Relaxed structures from a DFT study of the reaction SiCl2(g) + H* → SiHCl2* (insertion in a surface bond) at a surface Ge atom on H-covered Ge(111)

They can include metastable forms and reference structures, such as a clean host or a free molecule. Learned potentials proposed many of the starting structures, and made any amorphous part.

A slab (Cl2Ge72H18Si), relaxed in r2SCAN+rVV10 with the first 27 atoms held:
93
Lattice="12.0007 0 0 -6.0004 10.3929 0 0 0 27.5" pbc="T T F"
H 0 0 6
H 4 0 6
H 8.001 0 6
H -2 3.464 6
H 2 3.464 6
H 6 3.464 6
H -4 6.929 6
H 0 6.929 6
H 4 6.929 6
Ge 0 0 7.54
Ge 4 0 7.54
Ge 8.001 0 7.54
Ge -2 3.464 7.54
Ge 2 3.464 7.54
Ge 6 3.464 7.54
Ge -4 6.929 7.54
Ge 0 6.929 7.54
Ge 4 6.929 7.54
Ge 0 2.309 8.357
Ge 4 2.309 8.357
Ge 8.001 2.309 8.357
Ge -2 5.774 8.357
Ge 2 5.774 8.357
Ge 6 5.774 8.357
Ge -4 9.238 8.357
Ge 0 9.238 8.357
Ge 4 9.238 8.357
Ge 0.002 2.309 10.795
Ge 3.999 2.306 10.793
Ge 8.006 2.308 10.796
Ge -1.997 5.772 10.794
Ge 2.001 5.772 10.794
Ge 6.005 5.775 10.796
Ge -3.998 9.237 10.795
Ge 0.001 9.236 10.794
Ge 4.003 9.237 10.797
Ge 2 1.15 11.616
Ge 6.004 1.153 11.602
Ge 10.008 1.152 11.618
Ge 0.003 4.617 11.613
Ge 4.005 4.616 11.602
Ge 8.007 4.618 11.614
Ge -1.997 8.08 11.613
Ge 2.004 8.081 11.61
Ge 6.005 8.084 11.618
Ge 6.001 1.156 14.043
Ge 4.007 4.609 14.043
Ge 2.001 1.148 14.066
Ge 10.012 1.153 14.068
Ge 0.005 4.615 14.06
Ge 8.01 4.617 14.061
Ge -1.995 8.079 14.059
Ge 2.004 8.079 14.057
Ge 6.011 8.083 14.068
Ge 8.002 0.001 14.857
Ge -1.991 3.461 14.888
Ge 2.01 3.461 14.87
Ge 6.009 3.461 14.866
Ge -3.991 6.924 14.887
Ge 0.007 6.924 14.878
Ge 4.009 6.916 14.857
Ge -5.995 10.386 14.913
Ge -1.99 10.389 14.869
Ge 4.011 0 17.305
Ge 7.979 0.016 17.297
Ge -1.988 3.459 17.332
Ge 2.014 3.459 17.307
Ge 6.01 3.461 17.303
Ge -3.988 6.925 17.331
Ge 0.009 6.923 17.319
Ge 4.012 6.889 17.297
Ge 0.035 0.008 17.377
Ge 3.988 9.22 17.993
Ge 0.021 2.328 18.128
Ge 4.015 2.307 18.093
Ge 8.006 2.314 18.107
Ge -1.987 5.768 18.112
Ge 2.008 5.763 18.099
Ge 6.017 5.76 18.107
Ge -3.962 9.227 18.128
Ge 0.004 9.232 18.099
H 4.018 2.305 19.633
H 7.976 2.304 19.644
H 5.998 5.737 19.644
H 2.028 5.766 19.639
H 3.781 9.095 19.605
H 0.018 9.245 19.639
H 0.066 2.369 19.662
H -1.979 5.771 19.652
H -3.899 9.242 19.661
Cl 10.219 0.848 21.441
Cl 5.858 8.413 21.447
Si 3.878 9.154 21.398

A slab (Cl2Ge72H18Si), relaxed in r2SCAN+rVV10 with the first 27 atoms held:
93
Lattice="12.0007 0 0 -6.0004 10.3929 0 0 0 27.5" pbc="T T F"
H 0 0 6
H 4 0 6
H 8.001 0 6
H -2 3.464 6
H 2 3.464 6
H 6 3.464 6
H -4 6.929 6
H 0 6.929 6
H 4 6.929 6
Ge 0 0 7.54
Ge 4 0 7.54
Ge 8.001 0 7.54
Ge -2 3.464 7.54
Ge 2 3.464 7.54
Ge 6 3.464 7.54
Ge -4 6.929 7.54
Ge 0 6.929 7.54
Ge 4 6.929 7.54
Ge 0 2.309 8.357
Ge 4 2.309 8.357
Ge 8.001 2.309 8.357
Ge -2 5.774 8.357
Ge 2 5.774 8.357
Ge 6 5.774 8.357
Ge -4 9.238 8.357
Ge 0 9.238 8.357
Ge 4 9.238 8.357
Ge 0.002 2.308 10.795
Ge 4.003 2.308 10.794
Ge 8.003 2.308 10.794
Ge -1.997 5.772 10.795
Ge 2.002 5.772 10.795
Ge 6.003 5.772 10.794
Ge -3.997 9.237 10.794
Ge 0.003 9.237 10.794
Ge 4.001 9.237 10.794
Ge 2.004 1.152 11.611
Ge 6.004 1.152 11.612
Ge 10.004 1.153 11.612
Ge 0.004 4.617 11.614
Ge 4.005 4.617 11.611
Ge 8.005 4.616 11.612
Ge -1.995 8.081 11.612
Ge 2.004 8.081 11.612
Ge 6.004 8.081 11.607
Ge 2.007 1.15 14.057
Ge 6.007 1.151 14.059
Ge 10.006 1.152 14.058
Ge 0.006 4.616 14.061
Ge 4.007 4.615 14.057
Ge 8.007 4.614 14.058
Ge -1.993 8.08 14.058
Ge 2.005 8.08 14.058
Ge 6.005 8.08 14.05
Ge -1.993 3.459 14.88
Ge 2.009 3.459 14.874
Ge 6.009 3.459 14.877
Ge -3.995 6.925 14.867
Ge 0.008 6.925 14.88
Ge 4.009 6.925 14.871
Ge -5.993 10.387 14.87
Ge -1.992 10.388 14.877
Ge 2.007 10.388 14.878
Ge -1.994 3.459 17.323
Ge 2.012 3.457 17.314
Ge 6.011 3.458 17.319
Ge -3.997 6.926 17.305
Ge 0.008 6.926 17.323
Ge 4.015 6.926 17.311
Ge -5.991 10.381 17.31
Ge -1.99 10.387 17.319
Ge 2.008 10.388 17.32
Ge 0.012 2.298 18.088
Ge 4.011 2.303 18.102
Ge 8.01 2.302 18.108
Ge -1.998 5.772 18.089
Ge 2.016 5.768 18.087
Ge 6.012 5.768 18.098
Ge -3.989 9.231 18.098
Ge 0.011 9.233 18.108
Ge 4.01 9.232 18.1
H 0.025 2.284 19.632
H 4.009 2.304 19.644
H 8.01 2.3 19.65
H -2.02 5.785 19.628
H 2.033 5.763 19.631
H 6.017 5.773 19.64
H -3.992 9.224 19.64
H 0.013 9.234 19.65
H 4.018 9.227 19.641
Si 0.243 4.479 21.649
Cl -1.68 3.725 21.951
Cl -0.069 6.521 21.953
